DFT results

rSCAN run on PbTa2V2O11 in R-3m finished: median optical transition energy = 6.526 eV
optPBE-vdW run on TaFe4Au in F-43m finished: mean density of states in a window of roughly ±0.4 eV centred on EF = 0.889 states/eV per atom, degree of spin polarisation around EF = -23.65 %, max. atomic spin moment ms = 1.794 Bohr magnetons